First-principles data

Si3H8 adsorbed on Si-terminated tetragonal MoSi2(112) precovered with 3.6 (Cp) per nm², slab area 1.65 × 10⁻¹⁴ cm² per cell
functional: r2SCAN+rVV10//rev-vdW-DF2
remark: the same calculation in rev-vdW-DF2 missed its lab check on clean surfaces; the search may have missed a lower arrangement of the layer; the clean surface's cell may differ in width
change in adsorption energy from the clean surface (positive if weaker): 0.10 eV